TiHfCN (R-3m), B substituting for C, 25% B / optB88-vdW / density of states within about 0.4 eV of the Fermi energy 0.363 states/eV per atom
L10 PdAu (P4/mmm) / DFT (r2SCAN) (remark: doubtful) / density of states within about 0.4 eV of the Fermi energy 0.634 states/eV per atom
W3Mo5N8 (Pm) / DFT (r2SCAN) / density of states within about 0.4 eV of the Fermi energy 0.371 states/eV per atom
NbO₈TaV₂ (No. 2) / DFT (PBE) / density of states within about 0.4 eV of the Fermi energy 0.393 states/eV per atom / spin polarisation of the electronic states near the Fermi level 88.58 % / largest single-site spin moment (m_max) 1.739 μB
S₂SnTe₂Ti (No. 156) / DFT (PBEsol) (remark: doubtful) / density of states within about 0.4 eV of the Fermi energy 0.416 states/eV per atom
Mo₃W (No. 123), neutral H interstitial (Hᵢ), 32-atom cell / DFT (r2SCAN) / density of states within about 0.4 eV of the Fermi energy 0.554 states/eV per atom
Al₆TiW (No. 123) / DFT (r2SCAN) / density of states within about 0.4 eV of the Fermi energy 0.278 states/eV per atom
WMoGeSi3 (P4mm), neutral Si-on-Ge antisite, 24-atom cell / DFT (r2SCAN) / density of states within about 0.4 eV of the Fermi energy 0.112 states/eV per atom
Cd₃Pd (No. 221), Pt substituting for Pd (Pt(Pd)), 1 in 8 / DFT (PBE) / density of states within about 0.4 eV of the Fermi energy 0.323 states/eV per atom
C₃Hf₄N (No. 221) / WC (remark: doubtful) / density of states within about 0.4 eV of the Fermi energy 0.179 states/eV per atom
columbium (No. 229), neutral H interstitial (Hᵢ), 32-atom cell / DFT (PBEsol) / density of states within about 0.4 eV of the Fermi energy 1.271 states/eV per atom
TiTa2Co9 (P3m1), Ru substituting for Co (site 1 of 5), 3.7% Ru / DFT (PBEsol) / density of states within about 0.4 eV of the Fermi energy 1.371 states/eV per atom / spin polarisation of the electronic states near the Fermi level -16.34 % / total spin moment per cell 9.243 μB / largest single-site spin moment (m_max) 1.262 μB
N₃NbTaV (No. 38) / TPSS / density of states within about 0.4 eV of the Fermi energy 0.147 states/eV per atom
BaSrZn2Ge2 (P-6m2), neutral Ge interstitial, 24-atom cell / DFT (PBE) / density of states within about 0.4 eV of the Fermi energy 0.361 states/eV per atom
SrCo2P2 (I4/mmm), neutral Co vacancy, 25-atom cell / DFT (PBEsol) (remark: doubtful: the average over energy may be far from the value at the Fermi level itself, and can even change the other way) / density of states within about 0.4 eV of the Fermi energy 0.687 states/eV per atom
Ge₃Sn (No. 156), Ga substituting for Ge (Ga(Ge)) (next to 1 Ge and 3 Sn), 1 in 27 / BLYP / density of states within about 0.4 eV of the Fermi energy 0.120 states/eV per atom